DFT results

decomposition of adsorbed SiI2 to adsorbed SiI and adsorbed I on silicon-terminated NbSi2(10-12) with 15.6 preadsorbed silicon atoms per square nanometer, 1.53 nm² cell by harmonic transition-state theory on optB88-vdW//rev-vdW-DF2 (remark: the same calculation in rev-vdW-DF2 missed its lab check on clean surfaces' barriers; the surface itself rearranges; the layer rearranges into a lower form than its reference; an adsorbed state may be short-lived; the layer has a lower arrangement that the search missed; the layer is metastable) → log10 of the forward rate constant in s⁻¹ at 200 °C 11.8, log10 of the forward rate constant in s⁻¹ at 300 °C 12.0, log10 of the forward rate constant in s⁻¹ at 400 °C 12.1, log10(k_rev/s⁻¹) at 300 °C, per site at unit coverages 7.9
reaction Al(C2H5)(Cp)* → Al(C2H5)* + (Cp)* on Al/Rh-terminated RhAl(110) by harmonic transition-state theory on rev-vdW-DF2 (remark: this method missed its lab check on barriers; an adsorbate's ring lies on the surface, and has nearly left its metal) → log10 of the forward rate constant in s⁻¹ at 200 °C 10.5, log10 of the forward rate constant in s⁻¹ at 300 °C 11.0, log10 of the forward rate constant in s⁻¹ at 400 °C 11.4
decomposition of adsorbed CH2N to adsorbed HCN and adsorbed H on silicon-terminated Mo3Si(110) with 17.7 preadsorbed silicon atoms per square nanometer, 1.35 nm² cell by harmonic transition-state theory on optB88-vdW//rev-vdW-DF2 (remark: the same calculation in rev-vdW-DF2 missed its lab check on clean surfaces' barriers; the surface itself rearranges; the layer rearranges into a higher form than its reference, and a lower one may exist; the search may have missed a lower arrangement of the layer) → log10 of the forward rate constant in s⁻¹ at 200 °C -0.6, log10 of the forward rate constant in s⁻¹ at 300 °C 1.9, log10 of the forward rate constant in s⁻¹ at 400 °C 3.7
the reaction SiH4* + Cl* → SiH3* + HCl* on Si-terminated CoSi2(111) precovered with 9.9 Cl per nm², 1.12 nm² cell by harmonic transition-state theory on rev-vdW-DF2 (remark: this method missed its lab check on clean surfaces' barriers; the surface itself rearranges; the layer rearranges into a lower form than its reference; the layer has a lower arrangement that the search missed; the barrier may be too high, as the path starts above the reactants' lowest state; the layer rearranges into a higher form than its reference, and a lower one may exist; may include a further rebuilding of the surface) → log10(k_f/s⁻¹) at 200 °C, per site at unit coverages -17.8, log10(k_f/s⁻¹) at 300 °C, per site at unit coverages -12.9, log10(k_f/s⁻¹) at 400 °C, per site at unit coverages -9.5